First-principles data

Crystal, Space group, System, Functional, Average DOS within approximately ±0.4 eV of the Fermi level [states/eV per atom]
Sr₂NbTiO₆, P4/mmm, "neutral vacant oxygen site (Va_O) (next to 2 Nb), 30-atom supercell", DFT-LDA, 0.280